According to r2SCAN+rVV10, the reaction Na-O + H2O → Na-OH + H-O of one molecule with one Na-O bond in non-crystalline Na2Si2O5 (at one 2.2 Å bond picked for a low transition state and for a low product, with the attacked Na bonded to 3 O, and the leaving O to 1 Si and 2 Na at angles of 87° and 145° to the bond, at the transition state) (remark: a learned potential made the glass; other bonds change too; the product is barely a minimum) has an atoms-in-molecules (AIM) charge on the Na undergoing attack of 0.88 e, a QTAIM charge of the leaving O atom of -1.51 e, a QTAIM charge of the molecule's O atom of -1.42 e and a Bader charge q(H) of the transferred atom of 0.65 e.